Calculated properties

## diamond cubic elemental silicon, substitutional Zn atom (Zn_Si), charge -1, spin 1/2, about Cs symmetry, nucleus: Zn with 4 Si at 2.35 to 2.50 Å, part of the defect, 2.5 Å from the atom with the most spin
DFT-HSE06 results
remark: the isotropic part lacks core polarization
⁶⁷Zn HFC tensor eigenvalue of least magnitude: 5.48 MHz
middle ⁶⁷Zn A-tensor principal value (ordered by magnitude): -25.9 MHz
principal component of A(⁶⁷Zn) with the largest absolute value: -26.6 MHz

## wurtzite Al0.75Sc0.25N with C and O substituting for 2.08% and 2.08% of the anions, respectively, stress-free, one quasi-random Al36Sc12CN46O cell
DFT (LDA) results
remark: not checked against measurements
lattice constant a: 3.212 angstrom
c lattice parameter: 4.911 angstrom

## aqueous equilibrium [VF6]⁻ + F⁻ ⇌ [VF7]²⁻
PBE0-D3(BJ)/SMD//B3LYP-D4 with 12 explicit outer waters results
remark: the same calculation in ωB97M-V/SMD missed its lab check; the method's mean absolute error on like measurements is 2.2 log units
log K for binding at 25 °C: -16.3

## isolated system of one neutral potassium atom and one neutral technetium atom, lowest electronic state found, head-on collision, by centre-of-mass energy
scalar-relativistic LDA results
remark: not checked against measurements
minimum interatomic separation R_min in a collision at 1000 eV: 0.566 angstrom
minimum interatomic separation R_min in a collision at 3000 eV: 0.3877 angstrom

## α-cristobalite SiO2(101) surface with 4.9 single silanols/nm², etch step (*O)3ZrF + HF(g) → (*O)2ZrF2···*OH (HF adding across the Zr-O back bond; Zr in place of the reacting Si atom), 1.63 nm² cell
transition-state theory on HSE06-D3(BJ)//r²SCAN+rVV10 with a CCSD(T) cluster correction results
remark: r2SCAN+rVV10 missed its lab check on barriers; a lower adsorbed state, with the proton already passed, may exist; a lower path may exist
common logarithm of the rate coefficient in s⁻¹ for crossing the barrier from the adsorbed state at 25 °C: 5.1
common logarithm of the rate coefficient in s⁻¹ for crossing the barrier from the adsorbed state at 250 °C: 8.5
common logarithm of the rate coefficient in s⁻¹ for crossing the barrier from the adsorbed state at 600 °C: 10.4

## sinoite (disilicon dinitride oxide), H–H defect pair (H_i–H_i), charge +1, spin 1/2, about C1 symmetry, nucleus: N with 1 H at 1.06 Å and 3 Si at 1.82 to 1.84 Å, 2.55 Å from the atom with the most spin
r²SCAN on HSE06 geometries results
remark: this charge is never the stable one; in a test radical the isotropic part was over 25% off the all-electron value
¹⁴N isotropic hyperfine coupling constant: 12.8 MHz
nitrogen-14 anisotropic hyperfine parameter (A∥ − a)/2: 3.70 MHz

## a-HfO2 functionalized with OH at 6.7 groups/nm², O atom (bonded to C and Si; O-C 1.42 Å, O-Si 1.64 Å) of intact adsorbed Si(OEt)4, coverage 0.84 per nm²
HSE06 ΔSCF on r²SCAN+rVV10 geometries results
remark: its lab check passed, but had no case like this; one small patch, and a learned potential made the glass; a bond of the surface opens
O 1s BE (vs. E_vac of the adsorbate-free surface, one-point calibration to experiment): 536.81 eV
oxygen 1s core-electron binding energy shift (ΔCEBE) from the same level in the substrate: 2.47 eV

## an isolated pair of neutral Kr and Zr atoms, lowest electronic state found
scalar-relativistic r²SCAN results
energy of the highest occupied orbital at an internuclear distance of 0.3 Å: -3.82 eV
energy of the highest occupied orbital at an internuclear distance of 0.35 Å: -6.05 eV
energy of the highest occupied orbital at an internuclear distance of 0.4 Å: -5.69 eV
energy of the highest occupied orbital at an internuclear distance of 0.45 Å: -5.19 eV
energy of the highest occupied orbital at an internuclear distance of 0.5 Å: -3.95 eV
energy of the highest occupied orbital at an internuclear distance of 0.6 Å: -3.62 eV

## clean RuAl(110), surface Ru atom (bonded to 6 Al and 4 Ru, and to Si and Cl of the adsorbate; 0.2 Å above the adsorbate-free surface's top heavy atom; one of 2 alike) beside reacted Si2Cl6 (split into Cl3Si2 (on Ru) and 3 × Cl (on Al and Ru)), coverage 1.00 per nm²
RPBE ΔSCF on r²SCAN+rVV10 geometries results
remark: its lab check passed, but had no case like this; other products may be lower
ruthenium 3d5/2 core-electron binding energy shift (ΔCEBE) from the same level in the substrate: 0.35 eV

## bare alpha-Al2O3 (0001), surface O atom (bonded to H and 3 Al; donating an H bond to O; 0.1 Å below the adsorbate-free surface's top heavy atom) beside reacted CF3COOH (split into C2F3O2 (on Al) and H (on O)), coverage 0.73 per nm²
HSE06 ΔSCF on r²SCAN+rVV10 geometries results
remark: its lab check passed, but had no case like this; other products may be lower
O 1s BE (vs. E_vac of the adsorbate-free surface, one-point calibration to experiment): 537.50 eV
oxygen 1s core-electron binding energy shift (ΔCEBE) from the same level in the substrate: 2.27 eV

## bare C54-TiSi2(001), C atom (bonded to H and 2 C, and to Ti of the surface) of intact adsorbed HfCp(NMe2)3, coverage 0.64 per nm²
r²SCAN ΔSCF on r²SCAN+rVV10 geometries results
remark: not checked against measurements; the thin slab distorts; the surface is metastable, as it has a lower form; partly dissociated, with a bond stretched by over 18%
core-level C 1s binding-energy shift (relative to C bonded to H, 2 C and Hf in gaseous HfCp(NMe2)3, after adding the adsorbate-free surface's work function): -1.92 eV
initial-state part of the C 1s shift (relative to C bonded to H, 2 C and Hf in gaseous HfCp(NMe2)3, after adding the adsorbate-free surface's work function): 0.06 eV
final-state (screening) part of the C 1s shift (relative to C bonded to H, 2 C and Hf in gaseous HfCp(NMe2)3, after adding the adsorbate-free surface's work function): -1.98 eV

## NiSi in Pnma, interstitial Si
RPBE results
remark: not checked against measurements; its lowest form is Si on Ni's site plus Ni interstitial
defect formation energy (effective), E_f^eff, for the on-stoichiometry crystal at 300 °C: 2.59 eV
Eb (Si on Ni's site and Ni interstitial, positive means attraction): 0.81 eV

## Mo in Im-3m, in biaxial tension in (100), equal strains in the plane, free along its normal
DFT-r2SCAN results
remark: not checked against measurements
theoretical strength σth under biaxial loading (first maximum of true stress vs. strain): 30.6 GPa
nominal equibiaxial strain at the stress maximum: 8.5 %
ideal-strength-to-biaxial-modulus ratio: 0.057

## zinc telluride in No. 216, intrinsic-type stacking fault on the (111) plane, with 10×10²⁰ free electrons per cm³
DFT-r2SCAN results
normal displacement across the fault (positive for expansion): -0.019 angstrom

## alpha-gallium mononitride, Ta substitutional on Ga (Ta_Ga), charge +2
DFT-HSE06 results
remark: from a small supercell, whose images affect the defect strongly
on-site force constant of Ta along the softest direction: 36.9 eV/Å²
intermediate principal value of the onsite force-constant tensor Φii of the tantalum atom: 41.6 eV/Å²
largest eigenvalue of the on-site force-constant matrix of Ta: 41.6 eV/Å²

## Σ39 (752)[-111] symmetric tilt grain boundary in CsCl-type NiAl
LAK + Landauer transport results
remark: the same calculation in r2SCAN missed its lab check on pure metals' clean boundaries
specific resistance: 0.845 fΩ m²
electron reflection coefficient R (mean): 46.8 %
Landauer G/A: 0.5538 ×10¹⁵ S/m²

## the reaction O2* → 2 O* on Rh(111) precovered with 9.9 O per nm², 1.01 nm² cell
r²SCAN+rVV10//rev-vdW-DF2 results
remark: the same calculation in rev-vdW-DF2 missed its lab check on clean surfaces' barriers; the layer rearranges into a higher form than its reference, and a lower one may exist; the search may have missed a lower arrangement of the layer; the slab's lower magnetic state isn't used
activation energy (Ea) relative to the adsorbed reactant state: 0.62 eV
activation energy of the reverse reaction from the separately adsorbed products: 2.29 eV
change in transition-state energy from the clean surface, with both energies relative to the gas: 1.89 eV

## bare Ru(0001) surface, trimethylaluminium adsorbed on a full inhibitor layer of bis(dimethylamino)dimethylsilane (bound by SiMe2(NMe2)2 → SiC6H17N2* + ½ H2; 1.9 per nm²), 1.57 nm² cell, gas at 10 Pa
transition-state theory on r²SCAN+rVV10 results
remark: not checked against measurements; with estimated vibrations
log₁₀ of the equilibrium fractional surface coverage of the undissociated molecule at 250 °C, reactions excluded: -2.9

## [In(C2H3O2)(H2O)5]2+ = [In(C2H3O2)(OH)(H2O)4]+ + H+ (aqueous), ligand, in any protonation state: acetate
ωB97M-V/SMD//B3LYP-D4 with no outer waters and a literature proton hydration energy results
remark: this method missed its lab check; the method's mean absolute error on like measurements is 4.1 log units
pKa (25 °C): 0.1
standard Gibbs free energy change for the reaction at 25 °C: 0.4 kJ mol⁻¹

## bare CoSi2(111), ending in a Si-Co-Si trilayer, surface Co atom (bonded to 6 Si, and to S of the adsorbate; level with the adsorbate-free surface's top heavy atom) beside reacted SF6 (split into F3S (on Co) and 3 × F (on Si)), coverage 0.91 per nm²
r²SCAN ΔSCF on r²SCAN+rVV10 geometries results
remark: its lab check passed, but had no case like this; other products may be lower
cobalt 2p3/2 core-electron binding energy shift (ΔCEBE) from the same level in the substrate: 0.87 eV
Co 2p3/2 core-level shift excluding final-state screening, relative to the same line of the substrate: 0.90 eV
screening component of the substrate-referenced cobalt 2p3/2 binding-energy shift: -0.03 eV

## gas-phase dissociative ionization e⁻ + nOctSH → CH3CH2CH2CH2CH2CH2CH2⁺ (rearranged) + CH2SH + 2 e⁻, parent molecule: 1-octanethiol
B2GP-PLYP-D3(BJ)//ωB97X-D3(BJ) results
remark: not checked against measurements
0 K thermochemical limit for the reaction: 10.25 eV

## an O vacancy in amorphous InGaZnO4 of low density (4.75 g/cm³), mean over O sites bonded to 1 In + 2 Ga + 1 Zn
DFT-r2SCAN results
remark: a learned potential made the glass; not checked against measurements
energy offset from the mean O site, q = +2: -0.01 eV

## niobium disilicide in No. 180, unsupported (0001) film with a thickness of 0.88 nm, made, 4 atomic layers, 300 K, current along [11-20]
RPBE on rescaled r²SCAN geometries results
remark: not checked against measurements
ballistic conductance per unit width at E − EF = -0.2 eV: 6.36 G₀/nm
ballistic conductance per unit width at E − EF = -0.1 eV: 6.92 G₀/nm
ballistic conductance per unit width at E − EF = +0.1 eV: 6.96 G₀/nm
ballistic conductance per unit width at E − EF = +0.2 eV: 5.64 G₀/nm

## a-In-Ga-Zn-O (In:Ga:Zn = 2:1:2) containing an H_i defect, charge -1, with H bonded to In at 1.90 Å, In at 2.01 Å, and 2.45 Å from the nearest O
DFT-r2SCAN results
remark: a learned potential made the glass; this method's wavenumbers just missed their lab check
maximum harmonic vibrational wavenumber of H: 1250 1/cm
Bader charge of H: -0.44 e

## pristine Cu(111), ordered monolayer of the alcohol C8H18O (R-OH → RO* + ½ H2, R = octyl), 3.64 molecules per nm², 1 per cell
r²SCAN+rVV10 on rev-vdW-DF2 geometries results
remark: this kind of calculation missed its lab check; such changes were mostly too negative
Φ_coated − Φ_uncoated: -1.55 eV

## ZrO2 in Pca21, N on O's site, on the 4a site with 3 Zr + 1 O neighbours at a mean 2.23 Å
DFT-r2SCAN results
number of singly occupied orbitals in the +5 charge state: 0.0
number of singly occupied orbitals in the +4 charge state: 1
number of singly occupied orbitals in the +3 charge state: 0.0
number of singly occupied orbitals in the +2 charge state: 1
number of singly occupied orbitals in the 0 charge state: 1
number of singly occupied orbitals in the -1 charge state: 0.0

## Ir(111) with one fcc-bound O atom per four top-layer Ir atoms (2×2 periodicity), Ga atom (in CH3Ga; bonded to C, and to 3 Ir of the surface) of reacted GaMe3 (split into CH3Ga (on Ir) and 2 × CH3 (on Ir)), coverage 0.98 per nm²
r²SCAN ΔSCF on r²SCAN+rVV10 geometries results
remark: its lab check passed, but had no case like this; its calibration, in a metal, may not carry over; other products may be lower
Ga 2p3/2 binding energy (referenced to the Fermi level, calibrated to one measured line): 1116.42 eV

## non-polar orthorhombic (Pbcn) HfO2 with Ba on 6.25% of the cation sites and compensating vacancies on 3.12% of the O sites, stress-free, one quasi-random Hf30Ba2O62 cell
HSE06 on r²SCAN+rVV10 geometries results
remark: not checked against measurements
highest occupied electronic level measured from that of the polar Pca2_1 structure, with energies lined up at the anions: -0.15 eV
E_CBM − E_CBM(polar Pca21 phase), aligned at the anions: 0.26 eV

## boron nitride in No. 216, H interstitial (H_i), charge +1, no free-carrier scattering, 1e20 defects/cm³
PBEsol (partly with r²SCAN force constants) + T-matrix and Boltzmann transport results
remark: the same calculation in r2SCAN missed its lab check on dopants that give free carriers; the defect's scattering is probably a little low; from a small supercell, whose images affect the defect strongly; rough, as an atom is too loosely held to be harmonic
mean phonon-defect scattering rate at 3 THz (force-constant perturbation only): 0.51 ns⁻¹
mean phonon-defect scattering rate at 4 THz (force-constant perturbation only): 2.2 ns⁻¹
mean phonon-defect scattering rate at 6 THz (force-constant perturbation only): 52 ns⁻¹
mean phonon-defect scattering rate at 8 THz (force-constant perturbation only): 140 ns⁻¹
mean phonon-defect scattering rate at 12 THz (force-constant perturbation only): 39 ns⁻¹
mean phonon-defect scattering rate at 16 THz (force-constant perturbation only): 42 ns⁻¹

## Pca2₁ ZrO2 with an uncompensated oxygen-vacancy concentration of 1.56% of the O sublattice, stress-free, Zr32O63 cell, lowest unconstrained path found for polarization reversal in 32 formula units
DFT (LDA) results
remark: not checked against measurements; a path that begins at a vacancy wasn't tried
energy barrier to polarisation reversal, ΔEb: 36.3 meV per formula unit

## elementary step SiH3SiHSiH3* + * → SiH3SiH* + SiH3* on Si-terminated Mo3Si(110)
harmonic transition-state theory on optB88-vdW//rev-vdW-DF2 results
remark: the same calculation in rev-vdW-DF2 missed its lab check on barriers; an adsorbate has partly split
log10(kf/s⁻¹) at 200 °C: 8.8
log10(kf/s⁻¹) at 300 °C: 9.5
log10(kf/s⁻¹) at 400 °C: 10.0
log10 of the reverse rate constant in s⁻¹ at 300 °C, per site at unit coverages: 4.6

## hexagonal lanthanum sesquioxide, vacancy–vacancy defect pair (v_O–v_O), charge -2, spin 1, on the O site with 6 La at a mean 2.73 Å and the O site with 4 La at a mean 2.39 Å, about Cs symmetry, nucleus: La with 7 O at 2.32 to 2.74 Å, 6.64 Å from the atom with the most spin, mean of 2 alike
DFT-HSE06 results
remark: hardly checked against measurements for such a metal; the orbital term is left out, and may be large; the isotropic part lacks core polarization
smallest-magnitude principal value of the HFC tensor A(¹³⁹La): 9.38 MHz
intermediate-magnitude principal value of the ¹³⁹La hyperfine tensor: 9.76 MHz
largest-magnitude principal value of the ¹³⁹La hyperfine tensor: 9.98 MHz